First-principles data

| formula | symmetry | system | method | remark | vacuum work function [eV] | experiment |
|---|---|---|---|---|---|---|
| TaN | P63/mmc | (10-10) surface, 10.2 Å film | DFT-PBEsol | - | 4.12 | TaN (phase not stated): work function 4.3 eV (film, approximate, gate metal) |
| Th$_2$SiGe(010) surface | No. 26 | film thickness 17.6 Å | DFT (r2SCAN) | - | 3.34 | - |
| ZrSeTe | No. 156 | 2D sheet, 2-layer-thick film | PBE+D3(BJ) | doubtful | 4.87 | - |
| B11 CuTi(100) surface | - | film thickness 9.4 Å | DFT-PBE | - | 3.61 | - |
| WTe2 | - | Ta substituting for W in a sheet, 14.3% Ta | DFT-PBEsol | - | 4.87 | - |
| PdTiSi$_2$(010) surface | No. 11 | film thickness 7.0 Å | DFT-PBEsol | - | 4.54 | - |
| Zr$_2$CAl MAX phase(10$\bar{1}$0) surface | No. 194 | film thickness 5.7 Å | DFT-PBEsol | - | 4.13 | - |
| HfZrH4 | C2/m | (010) surface, 3.5 Å film | DFT-PBEsol | - | 2.83 | - |
| SnGeH | - | 2D sheet, chlorine replacing the outermost hydrogen | DFT-PBE | - | 6.21 | - |
| GeBiSbTe4 | R3m | sheet, 2 layers | rVV10 | doubtful | 4.33 | - |
| W$_2$Nb(100) surface | No. 139 | film thickness 4.8 Å | DFT-PBE | - | 3.78 | - |
| AuCuSnBi | P3m1 | (11-20) surface, 8.9 Å film | DFT-PBEsol | - | 4.46 | - |